Computed values

1. HfNCl (space group Pmmn), neutral N vacancy, 24-atom cell, from the pure elements: MACE-MPA-0+D3(BJ) (machine-learned potential) defect formation energy 3.43 eV
2. sodium tantalum sulfide Na₃TaS₄ (space group P-43m), neutral Ta vacancy, 32-atom simulation cell, with respect to the elemental phases: LDA (remark: doubtful: it includes the strain energy of another functional's geometry) defect formation energy 9.55 eV
3. TiMoS₂Se₂ (space group P3m1), neutral Se-on-S antisite (next to 3 Mo), 24-atom simulation cell, with respect to the elemental phases: LDA (remark: doubtful: it includes the strain energy of another functional's geometry) defect formation energy 0.39 eV
4. TaNb₃AsP₃ (space group Pmm2), neutral Nb vacancy (next to 4 As and 2 P), 32-atom simulation cell, with respect to the elemental phases: PET-OMat-S (machine-learned potential) defect formation energy 3.05 eV
5. iridium zinc aluminum boride Ir₄ZnAlB₄ (space group C2/m), neutral B vacancy (site 1 of 2), 30-atom simulation cell, with respect to the elemental phases: r2SCAN (remark: doubtful: it includes the strain energy of another functional's geometry) defect formation energy 1.07 eV
6. lead zirconium titanium oxide Pb₂ZrTiO₆ (space group P4mm), neutral Zr self-interstitial, 30-atom simulation cell, with respect to the elemental phases: PBEsol (remark: doubtful: it includes the strain energy of another functional's geometry) defect formation energy 1.38 eV
7. platinum nickel silicide PtNi₃Si₄ (space group Pmc2₁), neutral Pt self-interstitial, 32-atom simulation cell, with respect to the elemental phases: PBE defect formation energy 0.61 eV
8. ordered Mg₀.₅Zn₀.₅Se (space group P3m1), neutral Se vacancy (next to 3 Mg and 1 Zn), 36-atom simulation cell, with respect to the elemental phases: PBE defect formation energy 3.57 eV